carbon at the Σ9 (114)[11̄0] symmetric tilt grain boundary in fcc copper, area per solute atom of 1.08 nm²; PBEsol (remark: the same calculation in r2SCAN missed its lab check); lowest segregation energy, referenced to an interstitial site in bulk Cu (negative values favour segregation): -0.57 eV